Simulation summary

- Y3Bi2S [P-3m1]: SevenNet-0 (machine-learned potential) bulk modulus B$_{0}$ 63 GPa
- La$_{3}$IrIn$_{3}$Sn$_{2}$ intermetallic [P-62m]: PET-OMat-S (machine-learned potential) bulk modulus B$_{0}$ 59 GPa
- La$_{5}$IrGa$_{2}$ intermetallic [Pbam]: PBEsol bulk modulus B$_{0}$ 49 GPa
- lanthanum yttrium scandium oxide (La$_{2}$YScO$_{6}$) [P-6m2]: PBEsol bulk modulus B$_{0}$ 111 GPa
- Co$_{2}$PtNi$_{4}$ intermetallic [Imm2]: MACE-MPA-0 (machine-learned potential) bulk modulus B$_{0}$ 216 GPa
- SnAl$_{4}$SiTe$_{2}$ [I-4]: SevenNet-0 (machine-learned potential) bulk modulus B$_{0}$ 46 GPa
- SrMgAu intermetallic [Pnma]: PBEsol bulk modulus B$_{0}$ 46 GPa
- Hf4NiSi [P4/mcc]: PET-OMat-S (machine-learned potential) bulk modulus B$_{0}$ 129 GPa
- TiWCu intermetallic [P4/nmm]: PET-OMat-S (machine-learned potential) bulk modulus B$_{0}$ 177 GPa
- Ba$_{6}$IrPt intermetallic [R-3]: PBEsol bulk modulus B$_{0}$ 16 GPa
- Cd$_{5}$Zn$_{3}$Hg$_{2}$S$_{4}$Se$_{6}$ [Cm]: Stillinger-Weber (force field) bulk modulus B$_{0}$ 63 GPa
- Cu$_{2}$HPS$_{4}$ [P1]: r2SCAN bulk modulus B$_{0}$ 50 GPa
- Ti$_{4}$PdZn intermetallic [P4/mmm]: PET-OMat-S (machine-learned potential) bulk modulus B$_{0}$ 117 GPa
- cadmium magnesium zinc sulfide (Cd$_{6}$MgZnS$_{8}$) [Pm]: PET-OMat-S (machine-learned potential) bulk modulus B$_{0}$ 55 GPa
- CsRbHCl [R3m]: SevenNet-l3i5 (machine-learned potential) bulk modulus B$_{0}$ 5 GPa
- titanium cobalt ruthenium silicide (Ti$_{3}$CoRu$_{2}$Si$_{3}$) [Amm2]: SevenNet-0 (machine-learned potential) bulk modulus B$_{0}$ 193 GPa